Calculations on ordered VS₁.₅Se₀.₅ (P3m1) with r2SCAN+rVV10 yield an electronic density of states near the Fermi level (within about 0.4 eV) of 0.232 states/eV per atom, an electron spin polarization in an energy window around EF of -21.56 % and a largest local spin magnetic moment μ_spin of 0.984 μB.
Calculations on Pt₄Pd₂Si₃ (Amm2) with AM05 yield an electronic density of states near the Fermi level (within about 0.4 eV) of 0.211 states/eV per atom.
With DFT-PBEsol, we obtain for Pt substituting for Co (site 1 of 2) in TaWCo6 (P-6m2) (8.33% Pt) an electronic density of states near the Fermi level (within about 0.4 eV) of 0.844 states/eV per atom, an electron spin polarization in an energy window around EF of -8.47 %, a net μ_spin per cell of 2.84 μB and a largest local spin magnetic moment μ_spin of 0.333 μB.
Calculations on PdAu (R-3m) with optB88-vdW (remark: doubtful) yield an electronic density of states near the Fermi level (within about 0.4 eV) of 0.612 states/eV per atom.
With AM05, we obtain for Re₃MoO₁₂ (P4/mmm) an electronic density of states near the Fermi level (within about 0.4 eV) of 0.199 states/eV per atom.
Calculations on a neutral carbon-site vacancy (V_C) in CaC2-type yttrium dicarbide (24-atom host supercell) with DFT-PBEsol yield an electronic density of states near the Fermi level (within about 0.4 eV) of 0.240 states/eV per atom.
With DFT-r2SCAN, we obtain for TiMoS₄ (P6̄m2) an electronic density of states near the Fermi level (within about 0.4 eV) of 0.168 states/eV per atom.
Calculations on ordered SrAl₀.₇₅In₀.₂₅Sn (P3m1) with LAK yield an electronic density of states near the Fermi level (within about 0.4 eV) of 0.195 states/eV per atom.
With PW91, we obtain for a gold dopant on a silver site (Au_Ag) (site 1 of 3) in Ag₂CuSn (Pmm2) (25% Au substitution) an electronic density of states near the Fermi level (within about 0.4 eV) of 0.278 states/eV per atom.
Calculations on a neutral antimony-on-gold antisite defect (Sb_Au) in Mn₂NiAuSb₂ (R3m) (24-atom host supercell) with DFT-r2SCAN yield an electronic density of states near the Fermi level (within about 0.4 eV) of 0.320 states/eV per atom, an electron spin polarization in an energy window around EF of 13.49 %, a net μ_spin per cell of 34.96 μB and a largest local spin magnetic moment μ_spin of 4.089 μB.
With DFT-r2SCAN, we obtain for a neutral yttrium-site vacancy (V_Y) in C15 yttrium dialuminide (48-atom host supercell) (remark: doubtful: the average over energy may be far from the value at the Fermi level itself, and can even change the other way) an electronic density of states near the Fermi level (within about 0.4 eV) of 0.468 states/eV per atom.
With DFT-r2SCAN, we obtain for a zinc dopant on a palladium site (Zn_Pd) in Au₂PdSn₃ (P3̄m1) (25% Zn substitution) an electronic density of states near the Fermi level (within about 0.4 eV) of 0.361 states/eV per atom.
Calculations on ordered Sc₃Mg₀.₅Cd₀.₅C (Fm3̄m) with SCAN (remark: doubtful) yield an electronic density of states near the Fermi level (within about 0.4 eV) of 0.828 states/eV per atom.
Calculations on a neutral Ta vacancy in TiTa2Ge2Si4 (C2) (27-atom cell) with DFT-PBE yield an electronic density of states near the Fermi level (within about 0.4 eV) of 0.345 states/eV per atom.
Calculations on ScNbB₂ (Pmn2₁) with DFT-r2SCAN yield an electronic density of states near the Fermi level (within about 0.4 eV) of 0.499 states/eV per atom.
Calculations on a gallium dopant on a silicon site (Ga_Si) (next to 3 Co and 6 Ti) in TiCoSi (P31m) (on 1 of 9 sublattice sites) with DFT-r2SCAN yield an electronic density of states near the Fermi level (within about 0.4 eV) of 0.616 states/eV per atom.
With DFT-PBE, we obtain for IrPt (Pmmn) an electronic density of states near the Fermi level (within about 0.4 eV) of 1.162 states/eV per atom.
Calculations on an iodine dopant on a sulfur site (I_S) in a sheet of TaS₂ (tantalum disulfide) (on 1 of 24 sublattice sites) with DFT-PBE yield an electronic density of states near the Fermi level (within about 0.4 eV) of 0.531 states/eV per atom.
With DFT (LDA), we obtain for SnMoS4 (C2/m) an electronic density of states near the Fermi level (within about 0.4 eV) of 0.405 states/eV per atom.
Calculations on a chlorine dopant on a selenium site (Cl_Se) (site 4 of 5) in Pt₃SSe₅ (P3m1) (20% Cl substitution) with GFN1-xTB (tight binding) yield an electronic density of states near the Fermi level (within about 0.4 eV) of 0.532 states/eV per atom.
Calculations on a nitrogen dopant on a sulfur site (N_S) (site 4 of 4) in PtSSe (P3m1) (8.33% N substitution) with rev-vdW-DF2 yield an electronic density of states near the Fermi level (within about 0.4 eV) of 0.199 states/eV per atom.
Calculations on a manganese dopant on a copper site (Mn_Cu) (site 2 of 2) in Co₃Cu₃Cd₂N₂ (P4̄m2) (16.7% Mn substitution) with DFT-r2SCAN yield an electronic density of states near the Fermi level (within about 0.4 eV) of 0.401 states/eV per atom, an electron spin polarization in an energy window around EF of -39.37 %, a net μ_spin per cell of 9.54 μB and a largest local spin magnetic moment μ_spin of 2.852 μB.
Calculations on a neutral phosphorus-on-lithium antisite defect (P_Li) in LiCu₂P₂ (I4/mmm) (25-atom host supercell) with DFT-PBE yield an electronic density of states near the Fermi level (within about 0.4 eV) of 0.256 states/eV per atom.
With PBE+D3(BJ), we obtain for CuAlTe₂ (copper aluminum ditelluride) (P3̄m1) an electronic density of states near the Fermi level (within about 0.4 eV) of 0.288 states/eV per atom.
With LAK, we obtain for Zn substituting for Ti (next to 5 Al and 7 Ti) in TiAl (Pmmm) (16.7% Zn) an electronic density of states near the Fermi level (within about 0.4 eV) of 0.698 states/eV per atom.
Calculations on a zirconium dopant on a titanium site (Zr_Ti) in TiGeSi (Fdd2) (25% Zr substitution) with DFT (LDA) yield an electronic density of states near the Fermi level (within about 0.4 eV) of 0.359 states/eV per atom.
Calculations on Li substituting for Pd in Pt3Pd2 (C2/m) (1 in 12) with DFT-PBEsol yield an electronic density of states near the Fermi level (within about 0.4 eV) of 1.387 states/eV per atom.
With DFT-PBE, we obtain for VMn₃O₈ (R3̄m) an electronic density of states near the Fermi level (within about 0.4 eV) of 0.306 states/eV per atom, an electron spin polarization in an energy window around EF of 35.08 % and a largest local spin magnetic moment μ_spin of 2.842 μB.
With DFT (LDA), we obtain for a neutral copper-site vacancy (V_Cu) in Sn₃CuO₄ (P4mm) (32-atom host supercell) an electronic density of states near the Fermi level (within about 0.4 eV) of 0.245 states/eV per atom.
Calculations on a gallium dopant on a zinc site (Ga_Zn) (next to 6 Ge, 4 Ti and 2 Zn) in Zn₃Ti₂Ge₃ (C2/m) (on 1 of 9 sublattice sites) with DFT-PBEsol yield an electronic density of states near the Fermi level (within about 0.4 eV) of 0.361 states/eV per atom.
With PBE+D3(BJ), we obtain for an arsenic dopant on a selenium site (As_Se) in MoReS₃Se (P3m1) (on 1 of 4 sublattice sites) (remark: doubtful: the cells may differ in a second way, such as a distortion that only some of them made, so their differences needn't come from the stated change) an electronic density of states near the Fermi level (within about 0.4 eV) of 0.266 states/eV per atom.
Calculations on Cl substituting for P in NbAsP (C2/m) (1 in 12) with DFT-PBE yield an electronic density of states near the Fermi level (within about 0.4 eV) of 0.223 states/eV per atom.